Simulation summary

* BPSG with an atomic ratio B:P:Si = 3:2:14 (modeled as Si₂₈B₆P₄O₇₅), reaction P=O + H2O → P(OH)-OH of one molecule with one P=O bond, at one 1.45 Å bond picked as typical, with the attacked P bonded to O at 1.45, O at 1.57, O at 1.57 and O at 1.58 Å, and the double bond's O to P at 1.45 Å, the 1st of 2 such, with the molecule beside it, before it reacts: r²SCAN+rVV10 (remark: the glass is a bond-switching model; other bonds change too) partial charge of the attacked phosphorus from Bader analysis 3.79 e, Bader charge on the O atom of the double bond -1.47 e, Bader charge on the O atom of the molecule -1.38 e, net Bader charge on the transferring H 0.69 e
* phosphosilicate glass (PSG) with P:Si = 1:8 (Si₃₂P₄O₇₄ model), reaction P-O + NH3 → P-NH2 + H-O of one molecule with one P-O bond, at one 1.56 Å bond picked as typical, with the attacked P bonded to 4 O, and the leaving O to 1 P and 1 Si at an angle of 143° to the bond, before the molecule comes: r²SCAN+rVV10 (remark: the glass is a bond-switching model) partial charge of the attacked phosphorus from Bader analysis 3.77 e, Bader effective charge of the departing O atom -1.60 e